Simulation summary

Q: What does r2SCAN+rVV10 give for single-layer α-In2Se3-structured Ga2Se2Te with atomic planes Se/Ga/Se/Ga/Te from the bottom up (the polar form is the one with its fourfold metal below, lowest form kept from a search in a 1×2 cell, on the polar form's lattice, space group Pm) (remark: not checked against measurements; only roughly relaxed, and may have returned to the polar or another known form)?
A: The magnitude of the electrostatic potential step across it is 0.68 V and the thickness measured from the bottom atomic plane to the top atomic plane is 8.20 angstrom.